{"formula": "zinc-blende GaP", "sg": "F-43m", "case": "interstitial H, net spin 1 μB at charge 0 and 0 μB at charge -1, in a metastable form at charge 0", "xc": "HISS", "remark": "one charge is never the lowest (negative U); from an extrapolated curve; such barriers missed their lab check, and real ones can be far lower", "classical capture barrier from the configuration-coordinate curves (hole capture at charge -1) [eV]": 0.13}
{"formula": "amorphous InGaZnO4 cooled from the melt at 3 K/ps", "case": "nearest metal to an H on metal at an O vacancy holding one H (charge -1; with two electrons trapped on metals)", "xc": "HSE06 ΔSCF on r2SCAN geometries", "remark": "not checked against measurements; a learned potential made the glass; some sites may ionize in a larger cell; most sites are probably less stable than at charge +1", "scatter (1σ) of the core-level In 3d binding-energy shift (over 6 sites where that is In) [eV]": 0.33}
{"formula": "amorphous ternary oxide containing gallium and zinc in a mole ratio of 1 to 2", "case": "O atom (bonded to 1 Ga and 2 Zn; 2.80 Å from the defect) at interstitial H (charge -1; as H on metal; nearest metals Zn at 1.6 Å, Zn at 2.0 Å, Zn at 2.7 Å, Zn at 2.9 Å and Zn at 3.0 Å)", "xc": "HSE06 on r2SCAN geometries", "remark": "such values missed their lab check; a learned potential made the glass; usually not the lowest form at this charge; includes a lasting rearrangement of the glass", "quadrupole coupling C_Q of ¹⁷O [MHz]": 5.61}
{"formula": "In-Ga-Zn oxide (amorphous, 1:2:1 metal atomic ratio)", "case": "O atom (bonded to 1 In, 1 Ga and 2 Zn; 3.25 Å from the defect) at an O vacancy holding one H (charge -1; as H on metal; the missing O was bonded to 1 In, 1 Ga and 1 Zn; nearest metals Zn at 1.7 Å, Ga at 1.9 Å, In at 2.6 Å, Ga at 3.0 Å and Ga at 3.4 Å)", "xc": "LAK on r2SCAN geometries", "remark": "such values missed their lab check; a learned potential made the glass; it may ionize in a larger cell; metals trap two of the electrons, and in HSE06 such forms are almost never as stable as charge +1", "quadrupole coupling C_Q of ¹⁷O [MHz]": 2.95}
{"formula": "transition state (TS) of Rh(CH2CHCH2)(CO)2 + N2O → RhO(CH2CHCH2)(CO)2 + N2, a gas-phase oxygen transfer", "case": "singlet PES", "xc": "ωB97X-D3(BJ)", "magnitude of the imaginary frequency [cm-1]": 684, "total Hirshfeld charge on the first reactant's atoms [e]": 0.23}
{"formula": "hafnon (HfSiO4)", "case": "Al at the Si position adjacent to Si on the Hf site, charge 0, spin 1/2, about C1 symmetry, nucleus: Si with 6 O at 1.78 to 1.93 Å and 1 Si at 2.62 Å, part of the defect, 1.78 Å from the atom with the most spin", "xc": "r2SCAN on HSE06 geometries", "remark": "a lower, rearranged state exists", "net spin on the atom (in its Voronoi cell) [electrons]": -0.007}
{"formula": "near-interfacial V_O in an amorphous La2O3/HfO2 bilayer, both layers amorphous", "case": "0.5 Å into the amorphous La2O3 from interface 1, total charge +2, reaction: among the atoms of H in the O vacancy + H on a nearby anion, a step that breaks La-O, La-O, La-O, La-O, La-H, Hf-O, Hf-H and O-H and forms La-H, La-O, La-O, La-O, La-H, La-H, O-H, Hf-O and Hf-H", "xc": "r2SCAN + transition-state theory with a kT/h prefactor", "remark": "one path at one site in one model; a more direct path may be much lower; may include a change elsewhere in the stack; the reactants have a lower arrangement; not checked against measurements", "log10 of the zero-point-corrected forward rate per second (at 125 °C)": 3.3, "log10 of the zero-point-corrected forward rate per second (at 400 °C)": 7.5}
{"formula": "fluorinated m-HfO2(001) with 7.6 bridging F/nm²", "case": "intact adsorbed BCl3, at a coverage of 0.95/nm²", "xc": "r2SCAN on r2SCAN+rVV10 geometries", "remark": "one of several forms of this termination; the surface is metastable, as it has a lower form; partly dissociated, with a bond stretched by over 18%", "shift of the vacuum level by the adsorbate (relative to the adsorbate-free surface) [eV]": 0.86}
{"formula": "gas-phase dissociative ionization e⁻ + RhCp(vtms)(CO) → Rh(vtms)(CO)⁺ (rearranged) + Cp + 2 e⁻", "case": "vtms: vinyltrimethylsilane", "xc": "B2GP-PLYP-D3(BJ)//ωB97X-D3(BJ)", "remark": "not checked against measurements", "thermochemical threshold energy at 0 K [eV]": 10.34}
{"formula": "reaction Ru(C2H5)Cp(CO)2* → RuCp(CO)2* + C2H5* on Ru(0001) precovered with 5.0 C2H5 per nm²", "case": "surface cell area 1.59 nm²", "xc": "harmonic transition-state theory on RPBE//rev-vdW-DF2", "remark": "the layer rearranges into a higher form than its reference, and a lower one may exist; the search may have missed a lower arrangement of the layer; may be too fast, as any rise to the separated fragments isn't counted; the reactant is unbound in this method, so this means little", "log10 of the forward rate constant in s⁻¹ (200 °C)": 8.5, "log10 of the forward rate constant in s⁻¹ (300 °C)": 9.5, "log10 of the forward rate constant in s⁻¹ (400 °C)": 10.2}
{"formula": "amorphous ternary oxide containing indium and gallium in a mole ratio of 2 to 1", "case": "O atom (bonded to 2 In and 1 Ga; 3.79 Å from the defect) at interstitial H (charge -1; as H on metal; nearest metals Ga at 1.6 Å, In at 2.3 Å, In at 2.9 Å, In at 3.5 Å and In at 3.6 Å)", "xc": "r2SCAN meta-GGA", "remark": "such values missed their lab check; a learned potential made the glass; usually not the lowest form at this charge; includes a lasting rearrangement of the glass", "quadrupole coupling C_Q of ¹⁷O [MHz]": 5.43, "field-gradient asymmetry η": 0.33}
{"formula": "interfacial diffusion of Si along the N-terminated Rh(111)–TiN(111) coincidence boundary", "case": "16:13 coincidence cell, rotation angle 13.9°, TiN strained by -0.4% and -0.4%", "xc": "RPBE", "remark": "the same calculation in r2SCAN missed its lab check; an idealized interface", "energy of the substitutional Si above the most stable state of Si there [eV]": 0.00, "energy of the pair of substitutional Si and a vacancy on Rh sites above the most stable state of Si there [eV]": 0.23}
{"formula": "heavily Zn-doped Si3Ge (P-4m2) with 2.08% substitution on the Si sublattice (7.5×10²⁰ cm⁻³)", "case": "ordered alloy host, neutral dopants in a periodic supercell, site with 2 Si and 2 Ge neighbors, lattice fixed at undoped r2SCAN values, C2v site, without spin-orbit coupling", "xc": "r2SCAN meta-GGA", "remark": "not checked against measurements; another form is close in energy, and other methods may prefer it", "shift on doping of the lowest level into which the valence band edge splits [eV]": -0.694, "spectral weight of the lowest level into which the valence band edge splits [%]": 7, "shift on doping of the second-lowest level into which the valence band edge splits [eV]": 0.210, "spectral weight of the second-lowest level into which the valence band edge splits [%]": 44, "shift on doping of the third-lowest level into which the valence band edge splits [eV]": 0.265, "spectral weight of the third-lowest level into which the valence band edge splits [%]": 42}
{"formula": "the reaction CH2CHN(CH2)CH2* → CH2CHNCH2* + CH2* on Al-terminated Ni2Al3(10-11)", "xc": "harmonic transition-state theory on RPBE//rev-vdW-DF2", "log10 of the forward rate constant in s⁻¹ (200 °C)": -1.5, "log10 of the forward rate constant in s⁻¹ (300 °C)": 1.2, "log10 of the forward rate constant in s⁻¹ (400 °C)": 3.1, "log10 of the backward rate constant in s⁻¹ (300 °C, per site at unit coverages)": -9.5}
{"formula": "In-Ga-Zn oxide (amorphous, 2:1:1 metal atomic ratio)", "case": "Ga atom (bonded to 6 O; 3.47 Å from the defect) at two interstitial H from a split H2 (charge 0; as one H on metal and a hydroxyl; the metals nearest to either H are In at 1.7 Å, Zn at 2.5 Å, Ga at 2.6 Å, In at 2.6 Å and Ga at 3.0 Å)", "xc": "r2SCAN meta-GGA", "remark": "not checked against measurements; a learned potential made the glass; the structure isn't a minimum in HSE06; with the core hole its sign may differ", "initial-state Ga 1s binding-energy shift (relative to its element's mean in the defect-free film) [eV]": -0.12, "initial-state Ga 1s binding-energy shift (relative to the same atom without the defect) [eV]": -0.19}
{"formula": "TaN", "sg": "Fm-3m, no. 225", "case": "free-standing (111) nanofilm (thickness 2.92 nm), 23 atomic planes, both outermost planes Ta, [10-1] transport at 300 K", "xc": "RPBE on rescaled r2SCAN geometries", "remark": "not checked against measurements", "ballistic conductance per width [G₀/nm]": 34.9, "ballistic conductance per cross-sectional area [×10¹⁵ S/m²]": 0.918, "ratio to the bulk's ballistic conductance per area": 0.568, "ratio to the bulk's conductivity (at the same constant relaxation time)": 0.386}
{"formula": "a-SiO2 slab with a surface OH concentration of 4.1 per nm²", "case": "reaction O-SiMe2Cl* + H2O → O-SiMe2(OH)* + HCl (co-reactant's ligand exchange; following O-H* + SiMe2Cl2 → O-SiMe2Cl* + HCl; the grafted Si is bonded to one O of the surface), 1.45 nm² supercell", "xc": "transition-state theory on RPBE//r2SCAN+rVV10", "remark": "r2SCAN+rVV10 missed its lab check on barriers; one patch of a glass that a learned potential made", "log10 of the rate constant of crossing the barrier in s⁻¹ (from the adsorbed state, 300 °C)": -1.2, "log10 of the rate constant of crossing the barrier in s⁻¹ (from the adsorbed state, 400 °C)": 0.3}
{"formula": "4H-SiC", "sg": "P63mc", "case": "Ga on Si's site next to Ti on Si's site, 4H polytype, charge 0, spin 1/2, on the hexagonal site of Si and the quasi-cubic site of Si, about Cs symmetry, nucleus: Ga with 4 C at 1.98 to 2.05 Å, part of the defect, 2.02 Å from the atom with the most spin", "xc": "PBEsol on HSE06 geometries", "remark": "probably depends on the cell's size", "quadrupole coupling eQVzz/h of ⁶⁹Ga [MHz]": 14.9, "net spin on the atom (in its Voronoi cell) [electrons]": 0.022}
{"formula": "CaMgSi2O6 in non-crystalline form", "case": "reaction Ca-O + H2 → Ca-H + H-O of one molecule with one Ca-O bond, at one 2.36 Å bond picked as typical, with the attacked Ca bonded to 6 O, and the leaving O to 1 Si, 1 Mg and 1 Ca at angles of 104° and 129° to the bond, at the transition state", "xc": "r2SCAN+rVV10", "remark": "a learned potential made the glass; the attacked bond doesn't fully break", "imaginary wavenumber with the rest of the glass held still [cm-1]": 90, "distance from the attacked Ca to the leaving O [Å]": 2.60, "distance from the attacked Ca to the molecule's attacking H [Å]": 2.23, "distance from the molecule's attacking H to the transferred H [Å]": 2.01, "distance from the leaving O to the transferred H [Å]": 1.01}
{"formula": "rutile TiO2", "sg": "P4_2/mnm, no. 136", "case": "Mo at the Ti position, charge -1, spin 3/2, about D2h symmetry, nucleus: Mo with 6 O at 2.05 to 2.06 Å, part of the defect and with the most spin", "xc": "HSE06 hybrid DFT", "remark": "not checked against measurements", "quadrupole coupling eQVzz/h of ⁹⁵Mo [MHz]": -1.97, "field-gradient asymmetry η": 0.40}
{"formula": "bilayer of PtSSe (S-Pt-Se from the bottom) with its upper layer shifted 5/12 of the cell's long diagonal from AbC CaB stacking", "case": "lateral sites named A, B, C from below, anions in upper case, cations in lower case, AbC AbC at 1/3", "xc": "r2SCAN+rVV10", "remark": "not checked against measurements", "energy relative to AbC AbC stacking [meV per unit cell]": 19.03, "interlayer spacing between the facing atomic planes [Å]": 2.974, "electrostatic potential step (vacuum above minus below) [mV]": 1242.9}
{"formula": "elementary step Nb(CH3)3Cl2(ads) + Si(ads) → Nb(CH3)3Cl(ads) + SiCl(ads) on Si-terminated NbSi2(10-12) at a precoverage of 13.7 Si nm⁻²", "case": "surface cell area 1.53 nm²", "xc": "optB88-vdW//rev-vdW-DF2", "remark": "the same calculation in rev-vdW-DF2 missed its lab check on clean surfaces' barriers; an adsorbed state may be short-lived; a ligand has nearly left the adsorbed molecule; the surface itself rearranges; the layer has a lower arrangement that the search missed", "activation barrier from the separately adsorbed reactants [eV]": 0.97}
{"formula": "gaseous Ti(NMe2)3(O2CH)", "case": "name: tris(dimethylamido)(formato)titanium", "xc": "binary-encounter-Bethe (BEB) theory on G0W0 levels//ωB97X-D3(BJ)", "remark": "not checked against measurements", "total electron-impact ionization cross section at 10 eV [Å²]": 0.806, "total electron-impact ionization cross section at 12 eV [Å²]": 2.11, "total electron-impact ionization cross section at 15 eV [Å²]": 5.34, "total electron-impact ionization cross section at 20 eV [Å²]": 12.9, "total electron-impact ionization cross section at 30 eV [Å²]": 24.0, "total electron-impact ionization cross section at 50 eV [Å²]": 33.4}
{"formula": "slab model of the orthorhombic Pca21 Hf0.5Zr0.5O2 (101) surface (free-standing, 6 cation layers)", "case": "1 × (F⁻ adsorbate on the positive side, substitutional F at an O site on the negative side) per 37 Å² cell, Hf and Zr occupying alternate planes, polar along c", "xc": "r2SCAN on r2SCAN+rVV10 geometries", "remark": "not checked against measurements; the bare film is only metastable", "energy change from the bare film (per pair of charges put on the faces, taking up HF and giving off H2O, negative if favorable) [eV]": -3.826}
{"formula": "unsupported 6-cation-layer slab model of the rutile (P42/mnm) GeO2 (101) surface", "case": "6 adsorbed H2O per face in a 2×1 cell (46 Å²)", "xc": "r2SCAN+rVV10", "remark": "not checked against measurements", "mean bond length in cation layer 1 (counted from the surface, mean of both faces) [Å]": 1.885, "mean bond length in cation layer 2 (counted from the surface, mean of both faces) [Å]": 1.888, "mean bond length in cation layer 3 (counted from the surface, mean of both faces) [Å]": 1.887}
{"formula": "amorphous Ga2O3", "case": "H atom (of a hydroxyl; nearest O at 0.970 and 2.10 Å; its O has Ga at 1.98 Å (which has 5 O), Ga at 2.01 Å (5 O)) at interstitial H (charge -1; as a hydroxyl; nearest metals Ga at 2.4 Å, Ga at 2.5 Å, Ga at 2.8 Å, Ga at 3.0 Å and Ga at 3.0 Å)", "xc": "LAK on r2SCAN geometries", "remark": "such values missed their lab check, which had only other elements; a learned potential made the glass; metals trap two of the electrons; includes a lasting rearrangement of the glass", "quadrupole coupling C_Q of ²H [MHz]": 0.279, "field-gradient asymmetry η": 0.08}
{"formula": "layered hexagonal (held flat) AlN with Ca on 8.33% of the cation sites and Sn on 8.33% of the cation sites", "case": "stress-free, one quasi-random Al40Ca4Sn4N48 cell", "xc": "r2SCAN+rVV10", "remark": "not checked against measurements", "energy relative to the wurtzite phase [meV per formula unit]": 241.7}
{"formula": "*NH3 → *NH2 + *H on Mo(321) predosed with fluorine to 10.8 atoms nm⁻²", "case": "surface cell area 1.11 nm²", "xc": "r2SCAN+rVV10//rev-vdW-DF2", "remark": "the same calculation in rev-vdW-DF2 missed its lab check on clean surfaces' barriers; any barrier to entering the layer is left out", "energy of the transition state relative to the gas-phase reactant [eV]": 0.14}
{"formula": "a 3-layer stack of InSe in AbbA CaaC AbbA stacking", "case": "sites lettered from the bottom, anions in capitals", "xc": "rev-vdW-DF2", "remark": "not checked against measurements; sensitive to the choice of valence shells", "interlayer binding energy (per interface) [meV/Å²]": 15.86}
{"formula": "amorphous In-Ga-Zn oxide (In:Ga:Zn = 1:3:6)", "case": "O atom (bonded to 2 Ga and 1 Zn; 3.40 Å from the defect) at an O vacancy with one H 4.2 Å away (charge -1; as H on metal; the missing O was bonded to 1 Ga and 3 Zn; the metals nearest to the vacant site are Zn at 1.4 Å, Zn at 1.4 Å, Zn at 1.6 Å, Zn at 3.4 Å and Zn at 3.4 Å)", "xc": "HSE06 on r2SCAN geometries", "remark": "such values missed their lab check; a learned potential made the glass; metals trap two of the electrons, and in HSE06 such forms are almost never as stable as charge +1", "quadrupole coupling C_Q of ¹⁷O [MHz]": 5.22}
{"formula": "clean GaN(10-10)", "case": "ordered monolayer of the phosphonic acid C4H11O3P (R-PO(OH)2 → RPO3H* + H*, R = butyl, H* on a surface anion), 4.06 molecules/nm², 2 per cell", "xc": "optB88-vdW on rev-vdW-DF2 geometries", "remark": "not checked against measurements; protons moved, so the layer isn't quite the equation's product", "reaction energy per molecule (from the uncoated surface and the gas, negative if favourable) [eV]": -4.83}
{"formula": "O diffusion along the Σ9 (114)[1-10] symmetric tilt grain boundary in bcc W", "xc": "DFT (PBEsol)", "remark": "the same calculation in r2SCAN missed its lab check", "activation energy including any defect formation (along [1-10]) [eV]": 0.99, "activation energy including any defect formation (along [22-1]) [eV]": 3.10, "activation energy in the easiest direction minus the bulk's [eV]": 0.78, "activation energy in the easiest direction minus the bulk's, plus the segregation energy [eV]": -2.18}